Calculations on CH3 adsorbed on Ru(0001) precovered with 1.3 (Cp) per nm² (1.59 nm² cell) with rev-vdW-DF2 (remark: this method missed its lab check on clean surfaces; the clean surface's cell may differ in width) yield a coverage-induced change in adsorption energy from the clean surface (positive if weaker) of 0.10 eV.
With rev-vdW-DF2, we obtain for RhCl(CO)2 on CO-precovered Rh(211) (7.5 CO/nm²) (simulation cell of 1.07 nm² in the surface plane) (remark: this method missed its lab check on clean surfaces; an adsorbed state may be short-lived; it may split as it lands) a coverage-induced change in adsorption energy from the clean surface (positive if weaker) of 0.89 eV.
With optB88-vdW//rev-vdW-DF2, we obtain for SiH3SiHSiH3 adsorbed on the Si-terminated NbSi2(10-12) surface pre-covered by 9.1 Cl nm⁻² (simulation cell of 1.53 nm² in the surface plane) (remark: the same calculation in rev-vdW-DF2 missed its lab check on clean surfaces; the surface itself rearranges; the layer rearranges into a higher form than its reference, and a lower one may exist; an adsorbed state may be short-lived; the layer has a lower arrangement that the search missed; the search may have missed a lower arrangement of the layer; may include a further rebuilding of the surface) a coverage-induced change in adsorption energy from the clean surface (positive if weaker) of 1.19 eV.
With rev-vdW-DF2, we obtain for the N adatom on Ir(111) at an initial EtCp coverage of 1.9 nm⁻² (simulation cell of 1.61 nm² in the surface plane) (remark: this method missed its lab check on clean surfaces; the clean surface's cell may differ in width) a coverage-induced change in adsorption energy from the clean surface (positive if weaker) of 0.12 eV.